First-principles data

| Formula | Symmetry | Method | ρ_calc [g/cc] | Decomposition energy (negative if stable) [meV/atom] | Cohesive energy of the solid [eV atom⁻¹] | N(EF) [per eV per atom] |
|---|---|---|---|---|---|---|
| Sc2Pt3Si5 | Ibam | r2SCAN meta-GGA | 8.36 | 36 | 5.72 | 0.26 |
| AlCo₂Lu₂ | Immm | r2SCAN meta-GGA | 9.41 | -1 | 4.68 | 0.74 |